DFT results

Task: estimate the optB88-vdW//r²SCAN+rVV10 result for the reaction HfCp2Me2 → Hf(C5H5)2Me* + Me* (HfCp2Me2 = bis(cyclopentadienyl)dimethylhafnium) at a full inhibitor layer of acetylacetone (enol) (bound by Hacac → C5H7O2* + ½ H2; 2.7 per nm²) on bare W(110) slab (1.48 nm² supercell) (remark: not checked against measurements; from a constrained structure, not a true saddle; the inhibitors move aside, over an unknown barrier).
Answer: transition-state energy (relative to the separated reactants) 1.70 eV, activation barrier (from the adsorbed state) 2.50 eV and shift of the transition-state energy by the inhibitor (inhibited less uninhibited surface, each at its best site) 3.26 eV

Q: What does r²SCAN+rVV10 give for the reaction [C2H3O2]* + MoO2Br2 → Br* + [C2H3O2]MoO2Br at a full inhibitor layer of acetic acid (bound by AcOH + NH2* → C2H3O2* + NH3; 4.3 per nm²) on amorphous Si3N4 with 4.3 NH2 and 4.3 NH per nm² (1.16 nm² cell) (remark: not checked against measurements; from a constrained structure, not a true saddle; its edge-sharing tetrahedra may be unusually reactive; one patch of a glass that a learned potential made; the slab has a lower form)?
A: The transition-state energy (relative to the separated reactants) is 1.42 eV and the activation barrier (from the adsorbed state) is 2.40 eV.

Task: estimate the rev-vdW-DF2//r²SCAN+rVV10 result for the reaction [CH3S]* + Ru(EtCp)2 → EtCp* + [CH3S]Ru(EtCp) (Ru(EtCp)2 = bis(ethylcyclopentadienyl)ruthenium) at a full inhibitor layer of methanethiol (bound by MeSH → CH3S* + ½ H2; 6.3 per nm²) on bare Ru(0001) (1.57 nm² cell) (remark: not checked against measurements; from a constrained structure, not a true saddle).
Answer: transition-state energy (relative to the separated reactants) 4.18 eV and activation barrier (from the adsorbed state) 4.66 eV

Q: What does r²SCAN+rVV10 give for the reaction O-[C3H9Si]* + Ru(EtCp)(dmpd) → O-Ru(EtCp)* + [C3H9Si]dmpd (Ru(EtCp)(dmpd) = (2,4-dimethylpentadienyl)(ethylcyclopentadienyl)ruthenium) at a full inhibitor layer of (dimethylamino)trimethylsilane (bound by SiMe3(NMe2) + H* → SiC3H9* + C2H7N; 2.8 per nm²) on amorphous SiO2 with 4.1 OH per 100 Å² of surface (1.45 nm² supercell) (remark: not checked against measurements; from a constrained structure, not a true saddle; one patch of a glass that a learned potential made; the slab has a lower form)?
A: The transition-state energy (relative to the separated reactants) is 3.40 eV and the activation barrier (from the adsorbed state) is 3.99 eV.

Q: What does ωB97M-V//r²SCAN+rVV10 give for the reaction O-H* + HfCp2Cl2 → O-Hf(C5H5)2Cl* + HCl (HfCp2Cl2 = dichlorobis(cyclopentadienyl)hafnium) at a full inhibitor layer of (dimethylamino)trimethylsilane (bound by SiMe3(NMe2) + H* → SiC3H9* + C2H7N; 2.5 per nm²), less one molecule per cell, on amorphous HfO2 with 6.7 OH per 100 Å² of surface (1.19 nm² supercell) (remark: not checked against measurements; from a constrained structure, not a true saddle; one patch of a glass that a learned potential made)?
A: The transition-state energy (relative to the separated reactants) is 0.28 eV, the activation barrier (from the adsorbed state) is 1.53 eV and the shift of the transition-state energy by the inhibitor (inhibited less uninhibited surface, each at its best site) is 0.90 eV.

Q: What does rev-vdW-DF2//r²SCAN+rVV10 give for the reaction OH* + PhPO3H2 → C6H6O3P* + H2O (PhPO3H2 = phenylphosphonic acid) on amorphous Al2O3 with 7.2 OH per 100 Å² of surface (1.11 nm² supercell) (remark: r2SCAN+rVV10 missed its lab check on barriers; one patch of a glass that a learned potential made; the slab has a lower form)?
A: The transition-state energy (relative to the separated reactants) is -1.88 eV.